{"formula": "CdZn2S2Se", "sg": "No. 160", "xc": "WC", "calculated Eg [eV]": 0.59}